1. initially clean Si(100)-p(2×2) (asymmetric dimers) with 5.1 HCl/nm² added, recoil ejection of Cl from the surface, outermost Cl atom with 1 Cl-Si bond to the surface, recoil along the outward surface normal, 1.18 nm² cell, 0 K: r2SCAN molecular dynamics (remark: not checked against measurements) outward kinetic energy left to the Cl once it has escaped (estimated after a recoil of 5.14 eV) 0.13 eV, outward kinetic energy left to the Cl once it has escaped (estimated after a recoil of 6.172 eV) 1.41 eV